Simulation summary

The (010) surface of MnCr2TaO8 (Cmmm) (9.6 Å film) was studied in LDA (remark: not the ground state), where its work function φ equals 6.1 eV.
Within PBEsol, CoFe(110) surface (No. 221) (5.9 Å thick layer) is found to have a work function φ of 5.0 eV.